First-principles data

Q: What does DFT-LDA give for CoGa2 (P4/mmm)?
A: The D(E) averaged from about 0.4 eV below to about 0.4 eV above EF is 0.511 states/eV per atom.

Q: What does DFT (PBEsol) give for Ge2SSe3 (P-1)?
A: The D(E) averaged from about 0.4 eV below to about 0.4 eV above EF is 0.368 states/eV per atom.

Task: estimate the HISS result for MgZrNi2 (Immm).
Answer: D(E) averaged from about 0.4 eV below to about 0.4 eV above EF 0.521 states/eV per atom

Q: What does LDA (VWN) give for Pt6ZnGa (Cmmm)?
A: The D(E) averaged from about 0.4 eV below to about 0.4 eV above EF is 0.935 states/eV per atom.

Q: What does HISS give for YLuCo4Ge4 (Cmmm)?
A: The D(E) averaged from about 0.4 eV below to about 0.4 eV above EF is 0.211 states/eV per atom, the Hill shear modulus is 104.4 GPa, the E_VRH is 255.0 GPa, the Γ-point frequency of the computational cell's topmost phonon branch is 333.5 cm-1, the formation energy referenced to the I4/mmm phases of YCo2Ge2 and LuCo2Ge2 is 1.026 meV/atom and the ν_VRH is 0.221.

Q: What does HLE17 give for Ca5NbO6 (C2/m)?
A: The D(E) averaged from about 0.4 eV below to about 0.4 eV above EF is 0.548 states/eV per atom.

Task: estimate the DFT (r2SCAN) result for Ti4Zn (I4/mmm).
Answer: D(E) averaged from about 0.4 eV below to about 0.4 eV above EF 1.149 states/eV per atom

Task: estimate the r2SCAN+SOC result for LiPd2Cu9 (P-3m1).
Answer: D(E) averaged from about 0.4 eV below to about 0.4 eV above EF 0.298 states/eV per atom

Task: estimate the GAM result for Au2CdGeTe4 (I-4).
Answer: D(E) averaged from about 0.4 eV below to about 0.4 eV above EF 0.233 states/eV per atom

Task: estimate the hybrid DFT (HSE06) result for W4Si7Ge (Imm2).
Answer: D(E) averaged from about 0.4 eV below to about 0.4 eV above EF 0.071 states/eV per atom and formation energy referenced to the I4/mmm phases of WSi2 and WGe2 9.871 meV/atom

Task: estimate the HSEsol result for Ni3PdSi8 (Pm-3m).
Answer: D(E) averaged from about 0.4 eV below to about 0.4 eV above EF 0.209 states/eV per atom

Task: estimate the rMS-RPBEl result for SrCdCu4O6 (Pmm2) ((001) biaxial strain, ε = +1.2%).
Answer: D(E) averaged from about 0.4 eV below to about 0.4 eV above EF 0.295 states/eV per atom

Task: estimate the rev-vdW-DF2 result for Ba6InGaO10 (I-42m) ((001) in-plane biaxial strain of +3%, no out-of-plane cell relaxation).
Answer: D(E) averaged from about 0.4 eV below to about 0.4 eV above EF 1.121 states/eV per atom

Q: What does AM05 give for Cr2MoCo (Fm-3m) (remark: doubtful)?
A: The D(E) averaged from about 0.4 eV below to about 0.4 eV above EF is 1.145 states/eV per atom, the spin polarisation in the vicinity of the Fermi level is 42.81 % and the maximum local spin moment is 1.125 Bohr magnetons.

Q: What does DFT (PBEsol) give for Pd9Cd2In (P-3m1)?
A: The D(E) averaged from about 0.4 eV below to about 0.4 eV above EF is 0.856 states/eV per atom, the Hill shear modulus is 39.20 GPa, the E_VRH is 109.2 GPa, the Γ-point frequency of the computational cell's topmost phonon branch is 207.4 cm-1, the formation energy referenced to the Pm-3m phases of Pd3In and Pd3Cd is 1.652 meV/atom and the ν_VRH is 0.393.

Q: What does HSE06+D3(BJ) give for ZrTaSe4 (C2/m)?
A: The D(E) averaged from about 0.4 eV below to about 0.4 eV above EF is 0.279 states/eV per atom.